DFT results

When Na5Pb2Cl13 in #2 is calculated with r²SCAN+rVV10, the mass density is 3.07 g/cm³, the E_compound − E_competing phases is 61 meV atom⁻¹ and the cohesive energy E_c is 2.94 eV/atom.
We ran DFT (r2SCAN) on WS2: monolayer WS2 with 3 W removed, structure 896df9 and found that its total energy change from the initial state is 0.11 eV.
We ran our DFT code (PBEsol) on Al2O3: α-Al2O3 with 3 H added, in charge state +1, structure f5dcf3 and found that its total energy change from the initial state is -2.10 eV.
We ran hybrid DFT (HSE06) on ordered Hf0.5Zr0.5O in #174 and found that its calculated minimum vertical gap between the valence and conduction bands is 0.22 eV.
We ran DFT (r2SCAN) on the (11-22) face of Ta6C2N in #162 and found that its WF is 3.8 eV.
We ran our DFT code (LDA) on MoC/HfO2/SiO2 (t_HfO2 = 1.2 nm, t_SiO2 = 0.4 nm, cap plane: 2 Al) and found that its threshold voltage is -0.00156 V, its log10 of the gate leakage J_leak is 1.72 A/cm², its effective work function (EWF) is 4.18 eV and its ideal work of separation is 6.12 J/m^2.
We ran DFT-PBE on the (110) face of fluorite-type AuIn2 and found that its surface formation energy is 0.5 J/m^2.
When the (11-20) face of La2Tl in #194 is calculated with DFT-PBE, the WF is 3.3 eV.
We ran HSE (33% exact exchange) defect energies in mass action on beryllium-doped GaAs with a dopant concentration of 10^18.2 cm⁻³, annealed at 400 °C after growth at 550 °C, an anion share of 0.55 and a hydrogen partial pressure of 10^−1 bar (remark: an upper limit) and found that its log10 of the compensating charge density in e/cm³ is 12.
When the (001) face of La6InN3 in #38 is calculated with DFT-PBE, the surface formation energy is 0.5 J/m^2.
We ran r²SCAN+rVV10 on MgZnO2 in P4/mmm and found that its E_compound − E_competing phases is 35 meV atom⁻¹.
When TiNi6Si in #225 is calculated with DFT (r2SCAN), the mass density is 8.17 g/cm³, the E_compound − E_competing phases is 48 meV atom⁻¹, the cohesive energy E_c is 5.06 eV/atom and the Fermi-level density of states is 0.25 per eV per atom.
When HgSb2F12 in #148 is calculated with r²SCAN+rVV10, the mass density is 5.33 g/cm³, the E_compound − E_competing phases is 6 meV atom⁻¹ and the cohesive energy E_c is 3.46 eV/atom.
When Cd-doped AlAsO4 (ATO framework) with a charge-compensating proton is calculated with r²SCAN-D4 geometry with tabulated atomic radii, the limiting pore aperture is 3.9 Å.
When Li2SeO3 in #12 is calculated with optB86b-vdW, the mean atomic volume is 14 Å3/atom.
When InTaS2 in #166 is calculated with DFT (r2SCAN), the mean atomic volume is 22 Å3/atom.
We ran r²SCAN, against HSE06's band edges on a H_i center in NaGe2N3 in #9 and found that its energy of the defect's acceptor level (E_VBM = 0) is 3.03 eV.
When CuInSe2:P (N_P = 10^15.7 cm⁻³, T_growth = 450 °C, anion share = 0.8, Cu share = 0.5) is calculated with VASP (PBEsol with hybrid band edges), the log10 of the p-type carrier density in 1/cm³ is 16.09, the thermal ionisation energy of the acceptor is 0.0457 eV, the log10 of the compensating charge density in e/cm³ is 19.39 and the supersaturation Δμ is 0.199 eV.
We ran DFT-PBE on thorium monoxide (ThO) in #225 and found that its net spin moment is 0.0 μB/atom.
When a H_i center in Y6TeO12 in #148 is calculated with the study of a defect (r²SCAN, against HSE06's band edges, with one trapped carrier's self-interaction removed), the defect formation energy for a midgap Fermi level, minimized over the allowed atomic chemical potentials is 0.62 eV.
When LiAlGeO4 in #74 is calculated with TASK, the calculated offset of the lowest direct gap above the band gap from the TASK meta-GGA is 0.03 eV.
When the (0001) face of RbBa2Pt in #156 is calculated with r²SCAN+rVV10, the surface formation energy is 0.2 J/m^2.
We ran hybrid DFT (HSE06) on potassium bifluoride (KHF2) in #205 and found that its calculated minimum vertical gap between the valence and conduction bands is 9.17 eV.
We ran hybrid DFT (HSE06) on CuAlGeTe4 in #82 and found that its calculated minimum vertical gap between the valence and conduction bands is 1.33 eV.